PBE+D3(BJ) run on ZnSiO3 (C2/m) finished: harmonic mean of the directional hole effective masses = 1.473 m₀
r2SCAN+rVV10 run on TiPtS2Se2 (P2/m) (remark: doubtful: it includes the strain energy of another functional's geometry) finished: ΔHf = -0.86 eV/atom